Calculated properties

According to r2SCAN, substitutional phosphorus (P_{Cu}) in copper (space group #225) has a relaxation volume (216-site supercell) of 0.7 Å³, a distance from the defect atom to the nearest Cu atom of 2.53 Å and a Bader charge of the P defect atom of -0.57 e.
At the LAK on r2SCAN geometries level, a Ga atom (neighbours O at 1.85, 1.89, 1.89 and 2.02 Å; H at 1.76 Å; nearest metal In at 2.91 Å; 1.76 Å from the defect) at interstitial H (charge -1; as H on metal; nearest metals Ga at 1.8 Å, In at 2.0 Å, In at 2.7 Å, In at 3.1 Å and In at 3.4 Å) in amorphous In-Ga oxide (In:Ga = 1:1) (remark: such values missed their lab check; a learned potential made the glass; usually not the lowest form at this charge; includes a lasting rearrangement of the glass) shows a quadrupole coupling C_Q of ⁷¹Ga of -18.9 MHz and a field-gradient asymmetry η of 0.33.
At the ωB97M-V//ωB97X-D3(BJ) level, gaseous AsH2(NEt2) (name: (diethylamino)arsine) (remark: not checked against measurements; spin-contaminated; the ion is at best metastable) shows an anion vertical detachment energy of 1.01 eV.
According to PBEsol + Landauer transport, the fcc Ir(111) / about 10 Å of melt-quenched Ti2ON / fcc Ir(111) junction (the lowest in energy of 3 small samples, listed from the bottom up, close-packed rows parallel, the two leads aligned) (remark: the same calculation in r2SCAN missed its lab check on sharp joins of pure metals; a learned potential made the glass; its magnetic state is unsure) has a specific resistance of one spin channel alone (spin up) of 10.2 fΩ m² and a specific resistance of one spin channel alone (spin down) of 10.2 fΩ m².